Calculated properties

formula & symmetry & theory & avg. Bader vol. (Ba) [Å³] & avg. Bader vol. (C) [Å³] & avg. Bader vol. (O) [Å³] & avg. Bader vol. (F) [Å³] \\
\hline
Ba$_{2}$(CO$_{3}$)F$_{2}$ & Pbcn, No. 60 & r²SCAN & 23.8 & 3.3 & 15.5 & 15.4 \\